Calculated properties

Task: estimate the DFT (r2SCAN) result for neutral V$_{\mathrm{Ni}}$ (site 1 of 2) in Ni$_3$CoSi$_8$ in #47 (24 atoms per supercell).
Answer: mean radial displacement of the defect's first coordination shell (positive outward) -0.110 Å and maximum host-atom displacement Δr$_{max}$ 0.141 Å

Task: estimate the MACE-MPA-0 (machine-learned potential) result for In$_2$ScN$_3$ in #9.
Answer: compression modulus 114 GPa